formula  case  functional  remark  E_slab+ads − E_slab − E_ads,free [eV]
HCl on the (0001) face of α-quartz SiO2 with 9.7 F per nm²  non-dissociative adsorption, θ = 0.70 nm⁻²  RPA+rSE@PBEsol//r2SCAN+rVV10  not checked against measurements  -0.18